Computed values

[r²SCAN] amorphous phase of InGaZnO4 (270 K/ps quench), 12 O atoms (those within 4 Å of the defect) at an O vacancy (charge 0; the missing O was bonded to 2 In, 1 Ga and 1 Zn; nearest metals Ga at 1.5 Å, Zn at 2.2 Å, In at 2.3 Å, In at 2.8 Å and Ga at 3.3 Å) (remark: not checked against measurements; a learned potential made the glass): mean initial-state O 1s binding-energy shift (relative to the same atoms without the defect) = -0.01 eV